Calculated properties

With r²SCAN, we obtain for an O atom (bonded to 2 In and 2 Ga; 3.94 Å from the defect) at an O vacancy with one H 2.1 Å away (charge -1; as H on metal; the missing O was bonded to 2 Ga and 1 Zn; the metals nearest to the vacant site are Ga at 1.4 Å, Ga at 1.4 Å, Zn at 2.1 Å, In at 3.1 Å and Zn at 3.1 Å) in non-crystalline In–Ga–Zn oxide with [In]:[Ga]:[Zn] = 1:1:2 (remark: such values missed their lab check; a learned potential made the glass; metals trap two of the electrons, and in HSE06 such forms are almost never as stable as charge +1) a quadrupole coupling C_Q of ¹⁷O of 3.99 MHz and a field-gradient asymmetry η of 0.53.
Calculations on interstitially incorporated Pd in amorphous HfO2 (charge 0 e, most stable site in each amorphous cell, cell-averaged) with r²SCAN (remark: this method missed its lab check; a learned potential made the glass) yield a distance from Pd to its nearest atom of 2.08 Å.
Calculations on an O atom (bonded to 3 In and 1 Zn; 2.74 Å from the defect) at an O vacancy with one H 2.6 Å away (charge +1; as H on metal; the missing O was bonded to 1 In and 3 Zn; the metals nearest to the vacant site are Zn at 2.4 Å, Zn at 2.6 Å, Zn at 2.7 Å, In at 2.9 Å and Zn at 3.1 Å) in amorphous InZnO_x (In/Zn = 1/5) with r²SCAN (remark: such values missed their lab check; a learned potential made the glass; includes a lasting rearrangement of the glass) yield a quadrupole coupling C_Q of ¹⁷O of -2.42 MHz and a field-gradient asymmetry η of 0.60.
Calculations on interstitial H in amorphous Sn-Zn-O with an Sn/Zn atomic ratio of 1/1 (averaged across samples, EF at the CBM, relative to half the H2 energy) with HSE06 (relaxed in HSE06) (remark: a learned potential made the glass; not checked against measurements) yield a formation energy at the most stable site (charge +1) of -1.19 eV and a formation energy at the most stable site (charge -1, counting only the hydride at -1) of 0.81 eV.
Calculations on the Ca-Si pair (CaY–SiY) in cubic yttrium oxide [#206] (ground-state configuration in each charge state) with DD-r2SCAN (remark: the supercell may bias an open shell's anisotropy; not checked against measurements) yield a lowest principal value of the elastic dipole (positive if it expands the crystal) (charge +1, Fermi level at the valence band top) of -11.3 eV, a middle principal value of the elastic dipole (positive if it expands the crystal) (charge +1, Fermi level at the valence band top) of -8.9 eV and a highest principal value of the elastic dipole (positive if it expands the crystal) (charge +1, Fermi level at the valence band top) of -5.9 eV.
With LC-ωPBE-D3(BJ)/SMD//B3LYP-D4, we obtain for F⁻-induced Ge-Si bond rupture with NH4⁺ present in the GeH(SiH3)2-SiH3 cluster model of SiGe in aqueous media (microsolvated by 3 additional H2O, c(preassociated etchant) = 1 mol/L, direct path without an adduct) (remark: this method missed its lab check) a Gibbs energy of the reactant complex relative to the separated reactants (25 °C) of 24.4 kJ/mol, a Gibbs energy of the first transition state relative to the separated reactants (Ge-F forms, Ge-O forms and Ge-Si breaks, 25 °C) of 191.8 kJ/mol, a Gibbs energy of the intermediate relative to the separated reactants (with the bond broken and a new group on the center, 25 °C) of 190.7 kJ/mol, a Gibbs energy of the second transition state relative to the separated reactants (H transfer, 25 °C) of 185.7 kJ/mol and a Gibbs energy of the product complex relative to the separated reactants (25 °C) of 61.6 kJ/mol.
With r2SCAN+rVV10, we obtain for threefold-coordinated Si atom bonded to two Si and one O, close to the HfO2/Si(001) interface (0.6 Å into the Si from interface 2, the lower (001) face of Si against HfO2, total charge 0, reaction: among the atoms of Si-F + H2O, a step that breaks Si-F, Hf-O, O-Hf, Hf-O and O-H and forms Si-O, O-Hf, O-H, Hf-F and Hf-O) (remark: one path at one site in one model; an end point may not be fully relaxed; the products have a lower arrangement; not checked against measurements) an energy of the final state relative to the neutral passivated site alone and H2O in the gas of 0.11 eV.
With DD-PBE0 on HSE06 geometries, we obtain for the F-Mn pair (FN–MnGa) in hexagonal gallium nitride (charge +1, spin 5/2, about Cs symmetry, nucleus: N with 3 Ga at 1.90 to 1.92 Å and 1 Mn at 2.03 Å, 2.03 Å from the atom with the most spin) an isotropic ¹⁴N hyperfine coupling a of 0.77 MHz, an axial ¹⁴N hyperfine coupling b (A∥ = a + 2b) of 0.31 MHz, a quadrupole coupling eQVzz/h of ¹⁴N of -1.33 MHz and a net spin on the atom (in its Voronoi cell) of 0.069 electrons.